First-principles data

Calculations on a Ga vacancy holding 3 added H near the Al2O3-on-GaN(0001) interface (0.8 Å deep in GaN, interface 1, Ga-face (0001) GaN/Al2O3) with DFT (r2SCAN) (remark: one site in one model; shallow levels aren't counted) yield a stable charge state for E_F from E_V to E_C in GaN of 0.00 e.

Calculations on an O atom (bonded to 4 Zn; 2.57 Å from the defect) at an O vacancy holding two H (charge 0; as two H on metals; the missing O was bonded to 4 Zn; nearest metals Zn at 2.0 Å, Zn at 2.1 Å, Zn at 2.4 Å, Zn at 2.8 Å and Zn at 2.9 Å) in amorphous gallium-zinc oxide (1:5 Ga:Zn) with HSE06 on r2SCAN geometries (remark: such values missed their lab check; a learned potential made the glass; includes a lasting rearrangement of the glass) yield a ¹⁷O C_Q of 2.41 MHz.

Calculations on the reaction O-InMe2* + tBuOH → O-InMe(OtBu)* + CH4 (co-reactant's ligand exchange; following O-H* + InMe3 → O-InMe2* + CH4; the grafted In is bonded to one O and one OH of the surface) on α-cristobalite SiO2(101) with a single-silanol density of 4.9 nm⁻² (cell area 1.63 nm²) with RPBE//r2SCAN+rVV10 (remark: r2SCAN+rVV10 missed its lab check on barriers) yield a reaction barrier with respect to the adsorbed initial state of 1.35 eV, a ΔE‡ relative to separated reactants of 1.12 eV and a back-reaction barrier from the surface-bound products of 1.70 eV.

With ωB97X-D3(BJ), we obtain for the gas-phase ligand-exchange reaction MoO2Br2 + GeH4 → MoH(O)2Br + GeH3Br a new Mo–H bond length in the first product of 1.70 angstrom, a Mayer bond order of the new Mo-H bond in the first product of 0.93, a Hirshfeld atomic charge of molybdenum in product 1 of 0.83 e, a r(Ge–Br) for the bond formed in the second product of 2.30 angstrom, a Mayer bond order between the newly bonded Ge and Br atoms in the second product of 1.01 and a Hirshfeld (stockholder) charge on the second product's Ge atom of 0.30 e.

With r2SCAN with semicore states, we obtain for the 12 Zn atoms in amorphous mixed oxide of indium, gallium and zinc in the atomic proportions 1:4:1 (no defects, quench #3) (remark: such values missed their lab check; a learned potential made the glass) a mean absolute ⁶⁷Zn quadrupolar coupling constant C_Q over all sites of 23.9 MHz, an average magnitude of C_Q(⁶⁷Zn) for the 9 Zn atoms bonded to 4 O of 24.7 MHz and an average magnitude of C_Q(⁶⁷Zn) for the 3 Zn atoms bonded to 5 O of 21.5 MHz.

Calculations on iridium at the lithium position (IrLi) in rhombohedral LN [R3c] with r2SCAN with HSE06 band edges (remark: spin-orbit coupling matters here, and is left out; less sure for a partly filled d or f shell; the host's gap is unsure) yield a (4+/3+) defect level above the top of the valence band of 1.88 eV and a (4+/3+) defect level below the bottom of the conduction band of 3.15 eV.

With hybrid DFT (HSE06), we obtain for Ca on Hf's site in monoclinic HfO2 [P21/c] (charge -1, spin 1/2, about C1 symmetry, nucleus: Hf with 7 O at 2.04 to 2.20 Å, 2.09 Å from the atom with the most spin) (remark: this charge is never the stable one) a net spin within the atom's Voronoi cell of -0.016 electrons, a net s-electron spin within the atom's projector augmented-wave sphere of -0.001 electrons, a l = 1 component of the spin population in the atom's PAW sphere of -0.001 electrons and a N_d↑ − N_d↓ in the atom's PAW sphere of -0.017 electrons.

Calculations on (100) cleavage through a layer of interstitial N in cubic Cu (copper) [Fm-3m] (3.92 N atoms/nm² (1 per 4 primitive in-plane cells), charge-neutral supercell, cleavage plane between atomic layers 1.79 Å apart, N in the crystal prior to cleavage) with DFT (r2SCAN) yield a q_Bader(N) of -1.20 e, a shortest nitrogen-copper distance of 1.892 angstrom and an expansion perpendicular to the sheet of 0.32 angstrom.

With ωB97M-V/C-PCM//B3LYP-D4, we obtain for Zn-Se bond breaking by acid hydrolysis (H3O⁺, aqueous) in the Zn(OH)(H2O)2-SeH cluster model of ZnSe (hydrolysis in 1 M etchant with 3 extra explicit solvent waters) (remark: this method missed its lab check; the metal has fewer neighbors than in many solids, so may react far more easily than its film; the metal may hold too few waters; ωB97M-V's barriers on metals are below measured ones) an effective activation Gibbs energy at 25 °C (maximum rise above the lowest preceding minimum, reactants included) of 50.8 kJ/mol and a log10(k_Eyring/s⁻¹) per bond at 25 °C with 1 mol/L etchant of 3.9.

With hybrid DFT (HSE06), we obtain for Fe on Ga's site next to P on N's site in wurtzite GaN [P63mc] (charge -1, spin 2, about Cs symmetry, nucleus: N with 4 Ga at 1.95 to 1.98 Å, 2.79 Å from the atom with the most spin) a ¹⁴N isotropic hyperfine coupling constant of 3.56 MHz, a ¹⁴N anisotropic hyperfine constant b (A∥ = a + 2b) of 0.41 MHz, a ¹⁴N nuclear quadrupole coupling constant of 0.12 MHz, an asymmetry parameter η of 0.85, a net spin within the atom's Voronoi cell of 0.026 electrons and a net s-electron spin within the atom's projector augmented-wave sphere of 0.005 electrons.

With ωB97M-V/SMD//B3LYP-D4, we obtain for hydrolytic cleavage of the hafnium–oxygen bond of the HfO2 model compound Hf(OH)3-OHf(OH)3 by H2O in an aqueous medium (hydrolysis in pure water, 4 additional explicit water molecules) (remark: this method missed its lab check; the change with temperature is unreliable; the metal has fewer neighbors than in many solids, so may react far more easily than its film; the metal may hold too few waters; ωB97M-V's barriers on metals are below measured ones; forms with a further bridge, which can be much lower, were left out) an effective activation Gibbs energy at 80 °C (maximum rise above the lowest preceding minimum, reactants included) of 57.7 kJ/mol, a log10 k (Eyring, per bond, k in s⁻¹, 80 °C, pure water) of 4.3, an effective activation Gibbs energy at 160 °C (maximum rise above the lowest preceding minimum, reactants included) of 59.0 kJ/mol and a log10 k (Eyring, per bond, k in s⁻¹, 160 °C, pure water) of 5.8.

Calculations on the reaction Ni(CH3CH(CH2)CH3)Cl* → Ni(CH3C(CH2)CH3)Cl* + H* on Al-terminated NiAl(100) with optB88-vdW//rev-vdW-DF2 (remark: the same calculation in rev-vdW-DF2 missed its lab check; the barrier may be too low, as DFT didn't follow the whole path) yield an E_a from the adsorbed reactant of 0.40 eV.